Computed values

Th4Cr3N8 [I4/mmm, No. 139] / GGA-PBEsol / volume per atom: 12.6 Å^3/atom
SrCaRe2O6 [Pmc21] / HSE06 / volume per atom: 12.1 Å^3/atom
Ni2Ta4Cu10LiS16 [P-4m2, No. 115] / r2SCAN+rVV10 / volume per atom: 19.5 Å^3/atom
IrBiYSe5 [P21/m, No. 11] / r2SCAN+rVV10 / volume per atom: 24.8 Å^3/atom